{"formula": "amorphous HfO2 with 6.7 F atoms/nm²", "case": "intact adsorbed RuCp2, coverage = 0.84/nm2", "xc": "r2SCAN on r2SCAN+rVV10 geometries", "remark": "one small patch, and a learned potential made the glass; the surface is metastable, as it has a lower form", "shift of the vacuum level by the adsorbate (relative to the adsorbate-free surface) [eV]": -0.95}